First-principles data

When Li on In's site in bixbyite In2O3 (space group Ia-3) (charge -2, on the In site with 6 O at 2.13 to 2.23 Å, atom: In with 6 O at 2.12 to 2.23 Å, 3.4 Å from the defect) is calculated with r2SCAN, the ground-state Bader charge of In is 1.93 e and the Δq_Bader(In) relative to the pristine bulk is -0.01 e.